- Sr₂AsI, slab cut parallel to the (11-20) plane, about 9 Å thick (on the ordered crystal's own axes), with Sb for the outermost As: HSEsol ionization energy 4.07 eV
- tetragonal SnAuNi₂ [I4/mmm], substitutional In on the Sn site (InSn), 1 in 8: HSE (remark: doubtful) energy of substitution -0.09 eV
- K2CuNbSe4 [Fddd]: r²SCAN volume per atom 29.5 A^3/atom
- orthorhombic Ga₃Zr₂Mg₃ [Pmmm], substitutional Cd on the Mg site (CdMg) (site 1 of 3), 1 in 12: r²SCAN energy of substitution -0.10 eV
- tetragonal CdAl₇Cu₄Co₂Ru₂ [I4mm], far pair: GGA-PBEsol (remark: doubtful: the reference from which the result counts may be unsound) pair interaction energy (negative = attractive) -0.814 eV
- tetragonal RhTi₅ [P4/mmm], substitutional vanadium on the Ti site (next to 1 Rh and 12 Ti), 1 in 20: HSE energy of substitution 0.11 eV
- half-Heusler CoNbGe, neutral Nb vacancy (VNb), 48-atom cell: GGA-PBEsol total magnetic moment per cell 1 Bohr magnetons, max. atomic spin moment ms 0.216 Bohr magnetons
- rhombohedral Ni₃Fe₂Mn₂ [R3m]: GGA-PBEsol ΔHf 0.03 eV per atom
- triclinic Al₉Cu₂Pt₄ [P-1], neutral Al-on-Cu antisite (AlCu), 30-atom cell: HSE DOS within ~0.4 eV of EF 0.185 states/eV per atom
- rhombohedral InPdNi₃Gd [R3m]: SevenNet-0 (machine-learned potential) volume per atom 15.7 A^3/atom
- trigonal Zn₂YO₆ [P-31m]: GGA-PBEsol ΔHf -1.06 eV per atom
- Mg6In8Ga [R-3], neutral In interstitial, 30-atom cell: HSE DOS within ~0.4 eV of EF 0.351 states/eV per atom